Simulation summary

Within rev-vdW-DF2, cyclo[CH(O)CHCHCHCHCH] adsorbed on Rh(100) is found to have a shortest interfacial O–Rh bond, adsorbate O to surface Rh of 2.13 Å, a shortest interfacial C–Rh bond, adsorbate C to surface Rh of 2.06 Å, an adsorbate O–C bond length of 1.47 Å and a maximum C-C bond length within the adsorbate of 1.52 Å.